When the step in which adsorbed Al(C₂H₅)₂ and adsorbed CuI react to give adsorbed Al(C₂H₅)₂I and adsorbed Cu on Al-terminated θ-CuAl₂(001) is calculated with rev-vdW-DF2, the Cu-I distance in the transition state (breaking bond) is 4.23 Å, the Al-I distance in the transition state (forming bond) is 3.55 Å, the magnitude of the transition state's imaginary frequency (rigid slab) is 18 cm-1, the net Bader charge on the adsorbate in the transition state is -1.37 e and the zero-point correction to the forward barrier is 0.01 eV.